First-principles data

formula & system & theory & lowest zone-center optical phonon frequency (negative if imaginary) [cm⁻¹] \\
\hline
SbI3 & sheet & PET-OMat-S (machine-learned potential) & 27.98 \\